{"compound": "Hf2 Pt2 S3 Se5", "system": "2D sheet", "method": "HSE", "remark": "doubtful", "valence band maximum below the vacuum level [eV]": 6.07}
{"compound": "hexagonal In1 La1 Pd1 Pt1", "space_group": "P63mc", "method": "GGA-PBEsol", "density of states within about 0.2 eV of the Fermi energy [states/eV per atom]": 0.516, "Voigt–Reuss–Hill shear modulus [GPa]": 36.07, "Young's modulus (Voigt–Reuss–Hill average) [GPa]": 97.28, "elastic modulus C11 [GPa]": 167.5, "elastic modulus C12 [GPa]": 101.4, "elastic modulus C13 [GPa]": 74.03}
{"compound": "monoclinic CoC6N6H8O2", "space_group": "C2/m", "system": "neutral H vacancy (site 2 of 3), periodic cell with 46 atoms", "method": "HSEsol", "remark": "doubtful", "calculated widest band gap in the vicinity of the Fermi level [eV]": 2.134}
{"compound": "monoclinic Ga2 Ge2 O7", "space_group": "C2/m", "system": "Al incorporated on the Ge sublattice, 1 out of 6", "method": "HSE", "remark": "doubtful: the cell isn't fully relaxed", "calculated widest band gap in the vicinity of the Fermi level [eV]": 2.365, "calculated occupied-unoccupied gap [eV]": 2.002, "total magnetic moment per cell [μ_B]": 1, "max. atomic spin moment ms [μ_B]": 0.746}
{"compound": "monoclinic Ca1 F6 Mn1", "space_group": "C2/m", "system": "(1 0 0) surface, 3.9 Å slab", "method": "r2SCAN+rVV10", "valence band maximum below the vacuum level [eV]": 8.47}
{"compound": "Hg4SSe3", "space_group": "Amm2", "method": "MACE-MPA-0 (machine-learned potential)", "E_form [eV per atom]": -0.19}
{"compound": "Ge5Si", "space_group": "P21/m", "system": "(001) surface, 9.7 Å film, hydrogen-capped", "method": "HSE", "valence band maximum below the vacuum level [eV]": 4.76}
{"compound": "trigonal F6 Mg1 Zn2", "space_group": "P-31m", "system": "(10-10) surface, 17.7 Å slab", "method": "GGA-PBEsol", "surface energy σ [J/m^2]": 0.73}
{"compound": "Ta5Mo", "space_group": "P-3m1", "system": "Mn substituting for Mo, 1 in 6", "method": "GGA-PBEsol", "energy of substitution [eV]": 0.39}
{"compound": "delta′-NbN", "space_group": "P63/mmc", "method": "vdW-DF3-opt1", "density of states within about 0.4 eV of the Fermi energy [states/eV per atom]": 0.216}
{"compound": "orthorhombic Au14 In1 Pd1", "space_group": "Amm2", "system": "neutral Pd antisite on the Au site (site 3 of 7), 32-atom supercell, elemental reference states", "method": "GGA-PBEsol", "E_form [eV]": -0.26}
{"compound": "Ruddlesden-Popper Ba2ZrO4", "space_group": "I4/mmm", "system": "Cs substituting for Ba, 1 in 10", "method": "r2SCAN+D3(BJ)", "energy of substitution [eV]": 4.82}